Calculated properties

compound & symmetry & functional & bulk modulus [GPa] \\
\hline
Zr5Ni3 & P4/mmm & PET-OMat-S (machine-learned potential) & 113 \\
Rb$_{4}$HIBr$_{2}$ & P2/m, no. 10 & optB88-vdW & 13 \\